DFT results

Task: estimate the ωB97M-V/SMD//B3LYP-D4 result for the aqueous cleavage of the Si-O bond of Si(OH)F2-OH by HF (3 further explicit waters, etchant at 1 mol/L, associative path) (remark: this method missed its lab check).
Answer: finite-temperature enthalpy correction to the Gibbs free energy barrier (without ZPVE) at 25 °C -0.9 kJ/mol